DFT results

According to transition-state theory on rev-vdW-DF2//r2SCAN+rVV10 (no better than guessing on published processes), the initial uptake of TiI4 with no inhibitor on clean Cu(111) vs. methylated amorphous SiO2 as a proxy for SiOCH, with Si-CH3 and OH densities of 2.8 and 1.4 nm⁻² (at 10 Pa precursor) (remark: this method missed its lab check on sticking probabilities; first steps on ideal surfaces, not a film's selectivity; one patch of a glass that a learned potential made; the slab may have a lower form; this approach missed its lab check on selectivity; uptake on Cu(111) may be too high) has a log10 of the relative uptake rate on Cu(111) versus SiOCH at 250 °C of 4.2 and a log10 of the relative uptake rate on Cu(111) versus SiOCH at 400 °C of 3.9.